{"compound": "product complex of the gas-phase silylation Zr(N(CH3)2)4 + SiH4 → Zr(N(CH3)2)3(SiH3) + HN(CH3)2", "system": "singlet spin state", "method": "PBE0-D3(BJ)//ωB97X-D3(BJ)", "remark": "not checked against measurements", "enthalpy at 298 K relative to the separated reactants [kJ/mol]": 5.7}
{"compound": "clean m-WO3(001) surface with an adsorbed Mo_3 cluster", "system": "most favorable stacked or standing-up configuration", "method": "r2SCAN+rVV10", "remark": "may include a change of the surface itself; an atom lies within the surface", "shortest Mo-Mo distance within the cluster [Å]": 2.27, "shortest distance to a surface O atom [Å]": 2.03, "net Bader charge on the cluster [e]": 3.43, "net Hirshfeld spin moment on the cluster [μB]": 0.3, "adhesion energy against the free cluster frozen in this shape (positive if bound) [eV]": 8.73}
{"compound": "ZrO2(-111) (monoclinic, hydroxylated, bridging OH at 4.5 nm⁻²)", "system": "surface Zr atom (bonded to 6 O, and to O of the adsorbate; 1.2 Å below the adsorbate-free surface's top heavy atom) beside intact adsorbed AlMe2(OiPr), adsorbed at a surface density of 0.75 × 10¹⁴ per cm²", "method": "r2SCAN ΔSCF on r2SCAN+rVV10 geometries", "remark": "its lab check passed, but had no case like this; its calibration, in a metal, may not carry over; a bond of the surface opens; less sure for a transition metal in a compound", "core-level Zr 3d5/2 binding energy (from the vacuum level of the adsorbate-free surface, calibrated to one measured line) [eV]": 186.30}
{"compound": "fragmentation Ta(NH3)I5(a) → TaI5(a) + NH3(a) on (10-11)-oriented ε-TaN with nitrogen termination", "method": "rev-vdW-DF2", "remark": "this method missed its lab check; the path may rise further; only an estimate, as no saddle converged; a reactant or product has no intact minimum; further bonds break past the saddle", "activation barrier from the adsorbed reactant [eV]": 0.05}
{"compound": "bixbyite In2O3", "space_group": "Ia-3", "system": "Mg on In's site next to interstitial F, charge -1, spin 1/2, on the In site with 6 O at a mean 2.18 Å, about C1 symmetry, nucleus: In with 6 O at 2.15 to 2.28 Å and 1 F at 2.16 Å, 2.18 Å from the atom with the most spin", "method": "PBEsol on HSE06 geometries", "remark": "a lower, rearranged state exists", "quadrupole coupling eQVzz/h of ¹¹⁵In [MHz]": -104, "net spin on the atom (in its Voronoi cell) [electrons]": -0.004}
{"compound": "reaction MoO2Br2(g) + 3 SiCl4(g) + 8 H2(g) → MoSi2(s) + SiBr2(g) + 12 HCl(g) + 2 H2O(g)", "method": "CCSD(T) with measured sublimation enthalpies and rev-vdW-DF2's formation energy of the solid", "reaction enthalpy at 298 K [eV]": 6.91}
{"compound": "amorphous Ga-Zn oxide (Ga:Zn = 5:1)", "system": "Ga atom (bonded to 5 O; 2.62 Å from the defect) at an O vacancy (charge +2; the missing O was bonded to 3 Ga; nearest metals Ga at 1.8 Å, Ga at 1.9 Å, Ga at 2.6 Å, Ga at 3.2 Å and Ga at 3.3 Å)", "method": "HSE06 on r2SCAN geometries", "remark": "such values missed their lab check; a learned potential made the glass; includes a lasting rearrangement of the glass", "quadrupole coupling C_Q of ⁷¹Ga [MHz]": -25.6}
{"compound": "Ge(100)-(2×1), with one H on each dimer atom", "system": "etch step (*Ge)GeF3 + F(g) → *Ge• + GeF4(g) (F• breaking the last Ge-Ge back bond; once the site has reacted with 2 HF), 1.28 nm² cell", "method": "r2SCAN+rVV10", "remark": "its electronic state is in doubt", "Ge-F distance at the transition state (a bond that the reaction forms) [Å]": 1.71, "Ge-Ge distance at the transition state (a bond that the reaction breaks) [Å]": 3.04, "lower bound on the transition state's imaginary frequency [cm-1]": 32}